PBEsol on rescaled r²SCAN geometries (VASP) gives As vacancy at the intrinsic (111) stacking fault of gallium(III) arsenide (GaAs) in F4̄3m, #216 (q = +1) (remark: not checked against measurements; uncertain by about 0.005 eV from the potential step across the fault) a dopant segregation energy at the site closest to the fault plane, taken from the side of the polar fault with the lower dopant energy, negative values meaning segregation is favored of -0.095 eV. r2SCAN predicts that a free-standing 0.45 nm thick (100) film of RuAl in Pm-3m (3 atomic layers, both faces Al-terminated) (remark: magnetic here, unlike the bulk, perhaps spuriously) has a relaxed interlayer distance between layers 1 and 2 from the top of 1.379 angstrom and a relaxed interlayer distance between layers 2 and 3 from the top of 1.379 angstrom. scalar-relativistic LDA gives the isolated neutral Co–Hg diatomic system (lowest-lying state found, measured from the free-atom dissociation limit) (remark: not checked against measurements) a pair potential V(r) at r = 2.4 Å of -0.828 eV. r2SCAN predicts that w-AlN with 25% of the cation sites occupied by Mg and 25% by Hf (dopants in every other c-plane only) (unstrained Al₂₄Mg₁₂Hf₁₂N₄₈ supercell) has a √(C33^D/ρ) of 6.67 km s⁻¹.